First-principles data

Calculations on H₂* → 2 H* on aluminum/scandium-terminated Al₃Sc(111) precovered with 4.3 N(CH₃)₂* per square nanometre (1.16 nm² surface supercell) with harmonic transition-state theory on optB88-vdW//rev-vdW-DF2 (remark: the same calculation in rev-vdW-DF2 missed its lab check on clean surfaces' barriers) yield a log₁₀ of the forward rate constant kf (s⁻¹) at 200 °C of 7.5, a log₁₀ of the forward rate constant kf (s⁻¹) at 300 °C of 8.4, a log₁₀ of the forward rate constant kf (s⁻¹) at 400 °C of 9.0, a common logarithm of the rate constant of the back reaction in s⁻¹ per site, at 300 °C and unit coverages of 6.1 and a log10 of the reactive sticking probability at 300 °C, assuming no blocking by the layer of -3.7.